First-principles data

Ga₀.₇₅Sc₀.₂₅N in the NaCl (B1) structure containing 4.17% gadolinium on the metal sites, zero pressure, one Ga₃₄Sc₁₂Gd₂N₄₈ SQS | r2SCAN+rVV10 | effective number of nearest neighbors of Ga 5.9 | average bond length of Ga 2.136 Å | effective number of nearest neighbors of Sc 5.9 | average bond length of Sc 2.199 Å | effective number of nearest neighbors of Gd 5.9 | average bond length of Gd 2.296 Å
layered hexagonal GaN doped with 33.3 cat% Sc, held flat, in-plane cell vectors of the wurtzite phase's (0001) plane scaled by -2% biaxial strain, one special quasi-random Ga₃₂Sc₁₆N₄₈ cell | r2SCAN+rVV10 | effective number of nearest neighbors of Ga 3.1 | average bond length of Ga 1.830 Å | effective number of nearest neighbors of Sc 3.8 | average bond length of Sc 2.011 Å | effective number of nearest neighbors of N 3.1 | average bond length of N 1.873 Å